First-principles data

Q: What does r2SCAN with HSE06's shift give for B₂O₃-SiO₂ glass (molar ratio 36.1:63.9) (remark: a learned potential made the glass)?
A: The theoretical Tauc gap energy ET is 8.15 eV and the refractive index at a wavelength of 633 nm is 1.456.

Q: What does r²SCAN give for HfO₂-Al₂O₃-TiO₂ glass (molar ratio 79.3:11.7:8.9) (remark: a learned potential made the glass)?
A: The static dielectric constant ε0 is 17.1.

Task: estimate the r²SCAN result for amorphous Al40Hf36Nb24 oxide (remark: a learned potential made the glass).
Answer: static dielectric constant ε0 15.7

Q: What does r²SCAN give for amorphous Ge25As11Te35Se29 (remark: a learned potential made the glass)?
A: The static dielectric constant ε0 is 17.8.

Q: What does r2SCAN with HSE06's shift give for Si₀.₅₅C₀.₂₄H₀.₂₁ glass (mass density 2.424 g cm⁻³) (remark: a learned potential made the glass; this method failed a lab check: refractive index)?
A: The refractive index at a wavelength of 633 nm is 3.255.

Q: What does r²SCAN give for amorphous In93Si7 oxide (remark: a learned potential made the glass)?
A: The static dielectric constant ε0 is 14.6.

Q: What does r²SCAN give for Co₆₅Si₂₀P₁₅ glass (remark: a learned potential made the glass)?
A: The mass density ρm is 7.363 g/cm³, the average number of nearest neighbors per atom is 11.6, the average bond length is 2.476 Å and the formation energy per atom is -0.222 eV per atom.

Task: estimate the r2SCAN with HSE06's shift result for Al₀.₃₇Hf₀.₃₂Zr₀.₃₁O₁.₁₅N₀.₄₅ glass (remark: a learned potential made the glass).
Answer: theoretical Tauc gap energy ET 3.76 eV and refractive index at a wavelength of 633 nm 2.191

Q: What does r2SCAN with HSE06's shift give for Sb₅₅Se₃₈Ge₇ glass (remark: a learned potential made the glass)?
A: The refractive index at a wavelength of 1550 nm is 4.557.

Q: What does r²SCAN give for amorphous Nb63Ta29Ti8 oxide (remark: a learned potential made the glass)?
A: The static dielectric constant ε0 is 24.5.

Task: estimate the r²SCAN result for Si₀.₅₈Al₀.₂₈Sr₀.₁₄O₁.₄₁N₀.₂₁ glass (remark: a learned potential made the glass).
Answer: formation energy per atom -2.766 eV per atom

Q: What does r2SCAN with HSE06's shift give for In₂O₃-Ga₂O₃-Al₂O₃ glass (39 mol% Ga₂O₃ and 9 mol% Al₂O₃, balance In₂O₃) (remark: a learned potential made the glass)?
A: The refractive index at a wavelength of 633 nm is 1.995.

Q: What does r2SCAN+D3 give for Se₅₀Te₂₆.₉Si₁₈Ge₅ glass (remark: a learned potential made the glass)?
A: The formation energy per atom is -0.189 eV per atom.

Task: estimate the a learned potential result for Se₄₀.₉Te₃₂.₁As₂₇ glass.
Answer: ρ_mass 4.811 g/cm³, atomic density 30.99 atoms/nm³ and average number of nearest neighbors per atom 2.317

Task: estimate the r2SCAN with HSE06's shift result for Hf₀.₇₈Zr₀.₂₂O₂ glass (remark: a learned potential made the glass).
Answer: theoretical Tauc gap energy ET 5.23 eV and refractive index at a wavelength of 633 nm 2.129

Task: estimate the r2SCAN with HSE06's shift result for amorphous Sn66Si26Ga8 oxide (remark: a learned potential made the glass).
Answer: theoretical Tauc gap energy ET 2.83 eV and refractive index at a wavelength of 633 nm 1.908

Task: estimate the r²SCAN result for Zr₀.₅₁Hf₀.₄₉O₁.₂₉N₀.₄₈ glass (remark: a learned potential made the glass).
Answer: static dielectric constant ε0 25.2

Q: What does r²SCAN give for HfO₂-MgO glass (molar ratio 91:9) (remark: a learned potential made the glass)?
A: The static dielectric constant ε0 is 18.9.

Task: estimate the r²SCAN result for In₂O₃-ZnO-SnO₂ glass (28.4 mol% ZnO and 22.4 mol% SnO₂, balance In₂O₃) (remark: a learned potential made the glass).
Answer: static dielectric constant ε0 14.9

Task: estimate the r²SCAN result for Fe₆₄P₁₄B₁₁Si₁₁ glass (remark: a learned potential made the glass).
Answer: mass density ρm 6.656 g/cm³, average number of nearest neighbors per atom 11.5, average bond length 2.482 Å and formation energy per atom -0.0899 eV per atom

Task: estimate the r2SCAN with HSE06's shift result for TiO₂-Nb₂O₅-Y₂O₃ glass (molar ratio 73.4:22.8:3.8) (remark: a learned potential made the glass).
Answer: theoretical Tauc gap energy ET 4.00 eV and refractive index at a wavelength of 633 nm 2.362

Task: estimate the r2SCAN with HSE06's shift result for amorphous Hf45Y31La24 oxynitride with 50% N (remark: a learned potential made the glass).
Answer: theoretical Tauc gap energy ET 3.07 eV and refractive index at a wavelength of 633 nm 2.389

Task: estimate the r2SCAN+rVV10 result for amorphous As16Ge7Se77 (remark: a learned potential made the glass).
Answer: mass density ρm 4.283 g/cm³, E 13.8 GPa, average number of nearest neighbors per atom 2.31, average bond length 2.394 Å and formation energy per atom -0.0195 eV per atom

Task: estimate the r2SCAN+rVV10 result for ZnO-In₂O₃-SnO₂-WO₃ glass (molar ratio 50.3:11.7:20.1:17.9) (remark: a learned potential made the glass).
Answer: mass density ρm 6.574 g/cm³, E 95.0 GPa, cation coordination number (mean) 5.14, average bond length 2.031 Å and formation energy per atom -1.83 eV per atom